DFT results

Q: What does DFT (PBEsol) give for Ga₅N₃P₂ (No. 166)?
A: The c33 is 291.0 GPa, the c44 is 70.08 GPa, the Poisson's ratio (Hill) is 0.335, the polycrystalline longitudinal elastic wave velocity v_l is 5.872 km/s, the transverse wave speed c_T in a polycrystalline solid is 2.926 km/s and the Debye temperature from elastic wave velocities is 426.4 K.